{"compound": "Ge(100)-2×1 surface saturated with H–Ge–Ge–OH dimers, all oriented the same way within a row", "system": "Ru atom (in HO4Ru; bonded to 4 O) of reacted RuO4 (turned into HO4Ru (with H from the slab, on Ge)), at a coverage of 0.78/nm²", "method": "r2SCAN on r2SCAN+rVV10 geometries", "remark": "other products may be lower", "Ru Bader charge (ground state) [e]": 1.49}
{"compound": "ruthenium (0001) bearing a complete H adlayer in the fcc positions", "system": "surface Ru atom (bonded to 3 H and 9 Ru, and to Si of the adsorbate; 0.2 Å above the adsorbate-free surface's top heavy atom) beside intact adsorbed SiCl2, at a coverage of 0.99/nm²", "method": "r2SCAN on r2SCAN+rVV10 geometries", "remark": "a bond of the surface opens", "Ru Bader charge (ground state) [e]": 0.10, "Bader charge on Ru in the core-hole state, including the charge of the hole [e]": -0.20}
{"compound": "Cu", "space_group": "Fm-3m", "system": "cleavage through a sheet of Ru on Cu sites in the (111) plane, 18.09 Ru per nm² or 1 per primitive cell of the plane, neutral cell, cut between atomic planes 2.06 Å apart, with Ru in the crystal before cleaving", "method": "DFT-r2SCAN", "Ru Bader charge [e]": -0.08, "nearest-neighbor Ru-Ru distance [Å]": 2.527, "out-of-plane expansion at the sheet [Å]": 0.29}
{"compound": "titanium monosilicide (TiSi)", "space_group": "#62", "system": "interstitial Ru diffusion, lattice constants b < c < a", "method": "DFT-r2SCAN", "Q_Bader(Ru), lowest-energy state [e]": -1.49, "local magnetic moment on Ru in the most stable configuration [μB]": 0, "defect relaxation volume in the ground state [Å3]": 22.8, "shortest Ru-Si distance in the lowest-energy state [Å]": 2.32, "shortest Ru-Ti distance in the lowest-energy state [Å]": 2.35}
{"compound": "bare (111)-oriented palladium surface", "system": "Ru atom (bonded to 4 O) of intact adsorbed RuO4, at a coverage of 0.95/nm²", "method": "r2SCAN on r2SCAN+rVV10 geometries", "Ru Bader charge (ground state) [e]": 1.95, "Bader charge on Ru in the core-hole state, including the charge of the hole [e]": 1.45, "Bader electrons gained by the adsorbate upon core-hole creation (overestimates the charge transfer)": 1.14}
{"compound": "tantalum diboride (TaB₂)", "space_group": "#191", "system": "Ru_{B} center", "method": "DFT-r2SCAN", "Ru Bader charge [e]": -1.24, "local magnetic moment on Ru [μB]": 0, "relaxation volume ΔV_rel [Å3]": 14.8, "d_min(Ru-B) [Å]": 1.97}
{"compound": "hydroxylated (0001) surface of α-Al₂O₃ with a bridging OH density of 15.3 nm⁻²", "system": "Ru atom (in a molecule with no bond to the surface; bonded to 10 C) of intact adsorbed (benzene)(1,3-cyclohexadiene)ruthenium, at a coverage of 0.73/nm²", "method": "r2SCAN on r2SCAN+rVV10 geometries", "Ru Bader charge (ground state) [e]": 0.57, "Bader charge on Ru in the core-hole state, including the charge of the hole [e]": 0.30, "Bader electrons gained by the adsorbate upon core-hole creation (overestimates the charge transfer)": 0.06}
{"compound": "iridium (Ir)", "space_group": "#225", "system": "(111) cleavage through a layer of substitutional Ru on Ir sites, Ru in the uncleaved crystal, Ru areal density 3.91 nm⁻², i.e. 1 per 4 primitive 2D cells, uncharged cell, interlayer spacing 2.22 Å at the cut", "method": "DFT-r2SCAN", "remark": "may be of another magnetic state", "Ru Bader charge [e]": 0.36, "d_min(Ru-Ir) [Å]": 2.707, "out-of-plane expansion at the sheet [Å]": 0.02}
{"compound": "single interstitial Ru atom in a-Ge₂As₃Se₅", "system": "q = +1, average of the lowest-energy sites of the cells", "method": "DFT-r2SCAN", "remark": "a learned potential made the glass; the guest binds to a flaw of the glass in some cells", "net Bader charge of Ru [e]": 0.17, "net spin moment [μB]": 1}